Calculated properties

| Formula | Symmetry | Case | Theory | Proportion of the vibrational mode's kinetic energy localised on the nitrogen of the defect | Mode kinetic energy fraction on N at 1.57 Å from the defect's N | Kinetic energy fraction of the mode localized on a Ga neighbor at 1.83 Å from the defect N | Kinetic energy fraction of the mode localized on a Ga neighbor at 2.01 Å from the defect N | Angle between the c axis and the displacement of the defect N atom [degrees] |
|---|---|---|---|---|---|---|---|---|
| wurtzite GaN | P63mc | Sn on Ga's site next to interstitial N, charge 0, C1 but nearly Cs symmetry, local vibrational mode: the 4th highest of 4, in a phonon gap | r2SCAN | 0.37 | 0.34 | 0.07 | 0.05 | 35 |